Calculated properties

Ni2RhS4 in Imma, (101) surface by r2SCAN+rVV10 => surface energy σ 1.06 J m⁻²
Cu2MgSiTe4 in I-42m by r2SCAN => computed EP at the smallest direct gap 5.33 eV
wolframite InTaO4 in P2/c by phonons at Γ and the response to a field (r2SCAN) => static dielectric constant used in AMSET 17.1, effective polar optical phonon energy ħω_po 72 meV
CuAlSeS in Cc, monoclinic by HSE06 => cell volume per atom 20.2 A^3/atom
Hf3Al2 in P42/mnm, tetragonal, (201) surface by r2SCAN => surface energy σ 2.15 J m⁻²
Li13Ag3 in Pm-3m, cubic by r2SCAN => cell volume per atom 17.5 A^3/atom
Cu2Al2SeS3 in C2, monoclinic by HSE06 => cell volume per atom 19.4 A^3/atom
Cs2MnF5 in P4/mmm, tetragonal by HSE06 with independent particles => HSE06 Abbe number 62.6, electronic dielectric constant ε∞ (HSE06, IPA) 2.17, absorption coefficient α at λ = 193 nm from the HSE06 band structure 3.90 per μm
MgP2 in I4122, tetragonal by strained cells' levels (r2SCAN, without spin-orbit coupling) => electron DP constant 2.2 eV
CaBe2Te3 in Cc, monoclinic by r2SCAN => phononic thermal conductivity κph parallel to the crystallographic a axis at 300 K from the BTE at the r2SCAN level 2.36 W/mK, b-axis lattice thermal conductivity at 300 K from the Boltzmann transport equation with r2SCAN 2.27 W/mK, lattice thermal conductivity κL in the c direction at 300 K from the phonon BTE with the r2SCAN functional 2.97 W/mK, Λ at κ_cum/κL = 0.5 (r2SCAN phonon BTE, 300 K) 60.7 nm, lattice contribution to the thermal conductivity at 300 K (directional average, single isotope per element, r2SCAN + BTE) 2.57 W/mK, relative weight of four-phonon processes in the scattering of heat-conducting phonons at 300 K (r2SCAN Boltzmann transport) 5.0 %
Ho5S7 in C2/m, monoclinic, wavelength: 633, thickness: 10 by PBEsol => plasma energy (minimum over polarisation directions) 1.04 eV, ratio of the second-largest to the largest principal plasma energy 0.49, width of the transparency window above the lowest plasmon 0.04 eV, reflectance (633 nm) 19 %, plasmonic figure of merit −ε′/ε″ at 633 nm 0.00, perceptual lightness L* 53
Mg2CdSe3 in Cc by a model fitted to full electron-phonon transport (PBEsol, on bands fitted to HSE06's, with spin-orbit coupling) => optimal orientation-averaged p-type S²σ from a model fitted to full e-ph matrix elements 6.7 μW/(cm K²)